Computed values

r²SCAN with a full core hole gives an O atom (neighbours Zn at 1.95 Å (which has 4 O), Zn at 1.96 Å (5 O), In at 2.21 Å (6 O), In at 2.28 Å (6 O)) in low-density a-InGaZnO<sub>4</sub> model with ρ = 5.53 g·cm⁻³ (defect-free, melt-quenched sample 8, broadened by 1 eV, energy scale aligned to the experimental peak of ZnO) (remark: not checked against measurements; a learned potential made the glass) a peak cross-section of the O K-edge absorption (1st of 2 peaks) of 0.97 Mb and a peak cross-section of the O K-edge absorption (2nd of 2 peaks) of 0.74 Mb.